r²SCAN run on polar orthorhombic ZrO2 (No. 29) with La on 6.25% of cation sites, filling adjacent cation planes perpendicular to the b axis one after another, and compensating vacancies on 1.56% of O sites, stress-free Zr30La2O63 supercell, uniform polarization switching with interchange of the polar and nonpolar layers (remark: the same calculation in r2SCAN+rVV10 missed its lab check; real films switch at far lower fields) finished: intrinsic coercive field from max. dE/dP along the path, forward switching = 10.1 MV/cm, theoretical intrinsic coercivity from the steepest slope of the polarization-reversal path, backward = 7.9 MV/cm
ωB97M-V//ωB97X-D3(BJ) run on gas-phase ligand-exchange reaction MoBr4 + SiH2Cl2 → MoBr3Cl + SiH2BrCl (remark: not checked against measurements) finished: 298 K activation enthalpy for the triplet channel measured from the separated-reactant asymptote = 77.8 kJ mol⁻¹
r2SCAN-D4//ωB97X-D3(BJ) run on dissociative (e,2e) reaction of gas-phase CF2BrI leading to neutral CF2I and the Br⁺ ion finished: E_th (thermochemical, 0 K) = 14.39 eV
r2SCAN+rVV10 run on single Pb atom on free-standing monolayer 1H-WSe2 with a single W vacancy, adsorption from the upper side, relaxed (remark: this method missed its lab check) finished: signed height from the midplane of the layer, positive above = 3.10 angstrom